| formula | symmetry | case | functional | calculated E_gap [eV] |
|---|---|---|---|---|
| CsAuF6 (cesium hexafluoroaurate(V)) | R-3m | (11-20) facet, 12.1 Å slab | HSE12 | 5.2 |
| ordered GaSe0.75S0.25 | Pmc21 | freestanding sheet, number of layers: 1 | r2SCAN+D3(BJ) | 2.5 |